Simulation summary

* bismuth indium telluride (Bi3InTe6) in No. 8, Sb substituting for Bi (SbBi) (site 3 of 3), sublattice concentration 1/9: MACE-MPA-0+D3(BJ) (machine-learned potential) (remark: doubtful) substitution energy 0.27 eV